Crystal  Symmetry  Method  Remark  Formation energy per atom [eV per atom]
SnCo3Mn2  Cmmm, no. 65  optPBE-vdW  doubtful: it includes the strain energy of another functional's geometry  0.02